DFT results

Within MGGAC, LuMoO₄Br [P-1] (+0.8% axial strain in the [001] direction) is found to have a theoretical minimum direct band gap of 2.956 eV. Within HSE06+D3, aluminum monosulfide [P6₃/mmc] is found to have a theoretical minimum direct band gap of 3.265 eV. Within WC, ordered Mg₀.₇₅Zn₀.₂₅S [I-42m] (at the lattice parameters of Mg₃ZnSe₄) is found to have a theoretical minimum direct band gap of 2.272 eV. ordered In₀.₅Al₀.₅As₀.₇₅P₀.₂₅ [Pmm2] was studied in evGW0@r2SCAN, where its theoretical minimum direct band gap equals 1.838 eV.